First-principles data

With r2SCAN meta-GGA, we obtain for Pt$_{2}$USi$_{2}$ in C2/m, monoclinic a plasma frequency of 2.57 eV, a rms Fermi velocity of 3.03 ×10⁵ m/s, a resistivity times mean free path of 25.0 ×10⁻¹⁶ Ω m², a lowest plasma frequency of 1.96 eV, a highest plasma frequency of 3.16 eV and a resistivity times mean free path along best axis of 17.4 ×10⁻¹⁶ Ω m².
Calculations on Al$_{6}$CuRh$_{5}$ in Immm, orthorhombic with r2SCAN meta-GGA (remark: metallic, and in good metals electrons carry most of the heat) yield a bulk over shear modulus of 2.34, a longitudinal sound speed of 6.34 km/s, a transverse sound speed of 3.31 km/s, a mean sound speed of 3.70 km/s, a Debye temperature of 466 K and a minimum lattice thermal conductivity of 1.3 W/(m K).
With r2SCAN+U shifted to the HSE06 gap, we obtain for CeMn2Ge4O12 in P4/nbm, #125 a calculated onset above band gap of 0.00 eV, an onset of direct absorption at 10 per μm of 1.80 eV, a direct absorption at 589 nm of 0.68 per μm and an efficiency of an ideal solar cell 0.5 μm thick by direct absorption of 15.8 %.
With r2SCAN meta-GGA, we obtain for Sn$_{5}$Au$_{3}$Sb in P2/m, monoclinic a resistivity times mean free path along worst axis of 36.4 ×10⁻¹⁶ Ω m².
With r2SCAN meta-GGA, we obtain for ReNaRbH$_{9}$ in Pnma, orthorhombic a nearest neighbours (Re–H) of 1.66 Å, a nearest neighbours (Na–H) of 2.41 Å and a nearest neighbours (Rb–H) of 2.87 Å.
Calculations on IrLu$_{3}$ in Pnma, orthorhombic with r2SCAN meta-GGA yield a mean Bader basin volume (Lu) of 20.5 Å³ and a mean Bader basin volume (Ir) of 36.5 Å³.
With r2SCAN meta-GGA, we obtain for Ir$_{3}$NiCa$_{2}$As$_{4}$ in P$\bar{4}$m2, tetragonal a permittivity at 633 nm (ε1) of -3.8 and a permittivity at 633 nm (ε2) of 11.
With r2SCAN meta-GGA, we obtain for Au$_{2}$AgCuPd$_{4}$ in P4/mmm, tetragonal a reflectance (450 nm) of 51 %, a reflectance (550 nm) of 58 %, a reflectance (633 nm) of 62 % and a reflectance (650 nm) of 62 %.